Formula; Symmetry; Method; Result
Mo2Nb2W; Cmcm; r2SCAN; "imaginary dielectric function ε2 (interband only) at 3 eV 20; imaginary dielectric function ε2 (interband only) at 5 eV 23"
Ba2H2Po; I4/mmm; r²SCAN+rVV10; "energy above the hull (EAH) 0.0 meV atom⁻¹; cohesive energy of the solid 3.47 eV per atom; ρ_calc 5.89 g/cc; formation energy with SOC -1.118 eV per atom"
La2SiZn; Imm2; r2SCAN; resistivity × MFP, worst axis 25.8 ×10⁻¹⁶ Ω m²
VMnFe6; Pm-3; r2SCAN; "shortest Fe–Fe bond length 2.30 Å; shortest Mn–Fe distance 2.57 Å; shortest V–Fe distance 2.58 Å"